First-principles data

compound; space group; case; theory; lowest optical phonon at the zone centre (negative if imaginary) [cm⁻¹]
orthorhombic PSF3; Pmn21, No. 31; at 1.5 GPa; PET-MAD-S 1.6+D3(BJ) (machine-learned potential); 57.54
PH4Br; P4/nmm; -; r2SCAN+D3(BJ); 62.58